{"compound": "Ba2Pd6GaAl(11-20)", "space_group": "#148", "system": "10.0-Å-thick slab", "method": "HSE06 hybrid DFT", "remark": "doubtful: it includes the strain energy of another functional's geometry", "surface formation energy [J m⁻²]": 0.99}
{"compound": "CdSbSe2I(1 1 0)", "space_group": "#12", "system": "7.9-Å-thick slab", "method": "r2SCAN meta-GGA", "surface formation energy [J m⁻²]": 0.17}